Simulation summary

When YFeB4 [Pbam] is calculated with DFT (r2SCAN) (remark: the magnetic order is undecided), the net magnetic moment is 0.00 μB per atom.
We ran r2SCAN+U on LaGdCuTiO6 [P21] and found that its lowest optical vibration at Γ is 72 cm⁻¹.